Crystal & Space group & System & Method & Remark & Result \\
\hline
W3VS4Se4 & Cm & neutral S-on-Se antisite (site 4 of 4), 24-atom cell & rVV10 & - & mean density of states in a window of roughly ±0.4 eV centred on E$_F$ 0.333 states/eV per atom \\
Al$_4$Ni$_2$RhIr & R-3m & - & GGA-PBEsol & - & mean density of states in a window of roughly ±0.2 eV centred on E$_F$ 0.564 states/eV per atom; G$_{VRH}$ 37.78 GPa; Young's modulus (Voigt–Reuss–Hill average) 106.5 GPa; elastic stiffness constant C$_{11}$ 313.8 GPa; elastic stiffness constant C$_{12}$ 157.0 GPa; elastic stiffness constant C$_{13}$ 119.9 GPa \\
CuAu-ordered CuInS2 & P-4m2 & Pt substituting for Cu, 1 in 8 & r²SCAN & - & substitution energy E$_{sub}$ 1.52 eV \\
Ni$_2$MgSi$_2$ & I4/mmm & (100) surface, 7.6 Å thick film & HSE & - & computed band-gap energy 0.00 eV \\
MoWNb$_2$ & F-43m & point defect Nb$_{\mathrm{Mo}}^{0}$, 32 atoms per supercell & GGA-PBEsol & - & mean density of states in a window of roughly ±0.4 eV centred on E$_F$ 0.685 states/eV per atom \\
MgHg2ZnTe4 & R3m & (11-20) surface, 11.3 Å film & GGA-PBEsol & - & CBM depth below vacuum 4.13 eV \\
Pb$_2$FeLiO$_6$ & C2/c & (010) surface, 7.9 Å thick film & HSE & not the ground state; doubtful & computed band-gap energy 0.50 eV \\
Sc$_4$CS$_3$ & I4/mmm & point defect Se$_{\mathrm{S}}$ (site 2 of 2), on 1 of 12 sublattice sites & GGA-PBEsol & - & substitution energy E$_{sub}$ 0.98 eV \\
CoMnNbHf & F-43m & point defect Mn$_{\mathrm{Co}}^{0}$, 32-atom simulation cell, with respect to the elemental phases & MACE-MPA-0 (machine-learned potential) & - & formation enthalpy -0.05 eV \\
GaRh$_2$Mn & Fm-3m & (110) surface, 8.4 Å thick film & r²SCAN+rVV10 & - & E$_{vac}$ − E$_F$ 4.69 eV \\
MnCrO$_4$ & Cmcm & point defect Sc$_{\mathrm{Cr}}$, on 1 of 6 sublattice sites & LDA & not the ground state & total spin moment m$_s$ of the cell 27 μB; largest single-site spin moment (m$_{max}$) 4.069 μB \\
Bi$_2$K$_2$Rb$_3$Cs & P3m1 & - & GW (G₀W₀@r²SCAN) & - & computed max. energy gap near E$_F$ 0.303 eV; computed ε(lowest unoccupied) − ε(highest occupied) 0.303 eV \\